First-principles data

compound; symmetry; case; theory; remark; result
C18H8N4O2; C2/m; at 1 GPa; r2SCAN+D3(BJ); doubtful; mean electron effective mass 1.36 electron masses
tetragonal HfCdMg₂; P4/mmm; -; PET-MAD-S 1.6 (machine-learned potential); -; "elastic constant C44 51.65 GPa; Poisson's ratio (Hill average) 0.324"
tetragonal Ba₂FeNi₃P₈; P4̄m2; -; PBEsol+DMFT; -; "largest lasting moment of a d shell in the paramagnet 0.773 μB; largest instantaneous moment of a d shell 1.816 μB; mass enhancement of the quasiparticles 1.435"
ScMn2Al4; I4/mmm; -; PBEsol; -; formation energy -0.31 eV per atom